[DFT-HSE06] an O vacancy near the interface of SiO2 on the polar faces of 4H-SiC, 2.5 Å into the amorphous SiO2 from interface 2, the C face, (000-1), of 4H-SiC against SiO2, at a site bonded to 2 Si (remark: one site in one model; a metastable level; this method missed its lab check): trap energy ET − EV for the +2/+1 transition, with EV of 4H-SiC = 0.94 eV, energy of the 4H-SiC CBM above the +2/+1 transition level = 2.20 eV, Et − Ev (+2/+1), a-SiO₂ = 3.19 eV, trap level (+2/+1) below EC of a-SiO₂ = 4.28 eV